Simulation summary

Zr3Fe3N [Fd-3m, No. 227]
functional: r2SCAN
μ_0M_s: 0.61 T
DOS spin polarization at EF: -40 %

V3Cr2Ni [P4/mmm, No. 123]
functional: r2SCAN
μ_0M_s: 0.14 T
DOS spin polarization at EF: 61 %

CrNi12Ga3 [P4/mmm, No. 123]
functional: r2SCAN
μ_0M_s: 0.049 T
DOS spin polarization at EF: -72 %

Ba6AgZn2 [Immm]
functional: r2SCAN
μ_0M_s: 0.001 T
DOS spin polarization at EF: -21 %

Ag3RuO3F3 [R3]
functional: r2SCAN
μ_0M_s: 0.17 T
DOS spin polarization at EF: 100 %

AcMnTeO6 [Cc, No. 9]
functional: r2SCAN+U
μ_0M_s: 0.36 T

Fe2IrSi [P4mm, No. 99]
functional: r2SCAN
μ_0M_s: 1.21 T
DOS spin polarization at EF: 12 %

Cs2RbPuCl6 [P21/c, No. 14]
functional: r2SCAN+rVV10
μ_0M_s: 0.16 T

Fe3Ni2Pd [Cmmm]
functional: r2SCAN
μ_0M_s: 1.70 T
DOS spin polarization at EF: -51 %

Cs4U3NpS12 [Im-3m, No. 229]
functional: r2SCAN+rVV10
μ_0M_s: 0.020 T

Ti4Rh2Pd3 [C2/m, No. 12]
functional: r2SCAN
μ_0M_s: 0.13 T
DOS spin polarization at EF: 21 %

Y5Al2Sb2 [Cmce]
functional: r2SCAN+rVV10
μ_0M_s: 0.042 T
DOS spin polarization at EF: 40 %

LiScPuCl6 [P-31c, No. 163]
functional: r2SCAN+U
μ_0M_s: 0.31 T

Rb3GdBr2Cl4 [C2, No. 5]
functional: r2SCAN+rVV10
μ_0M_s: 0.21 T

LaY2Cu [P4mm, No. 99]
functional: r2SCAN
μ_0M_s: 0.16 T
DOS spin polarization at EF: -3 %

SrCr(PO4)2 [C2/m]
functional: r2SCAN+U
μ_0M_s: 0.16 T

MgZrCu [P-62m]
functional: r2SCAN
μ_0M_s: 0.12 T
DOS spin polarization at EF: -18 %

Sc12Co6Pd [Im-3, No. 204]
functional: r2SCAN
μ_0M_s: 0.010 T
DOS spin polarization at EF: 47 %

K2F3 [Imma, No. 74]
functional: r2SCAN
μ_0M_s: 0.12 T

K3Np2VSe6 [C2/m, No. 12]
functional: r2SCAN+rVV10
μ_0M_s: 0.070 T

FeNi6Rh [P-6m2, No. 187]
functional: r2SCAN
μ_0M_s: 1.13 T
DOS spin polarization at EF: -67 %

Co3OF5 [P-1, No. 2]
functional: r2SCAN+U
μ_0M_s: 0.12 T

CoNiZnSn [F-43m, No. 216]
functional: r2SCAN
μ_0M_s: 0.31 T
DOS spin polarization at EF: 11 %

Ta4WSe10 [Cm, No. 8]
functional: r2SCAN+rVV10
μ_0M_s: 0.065 T
DOS spin polarization at EF: 18 %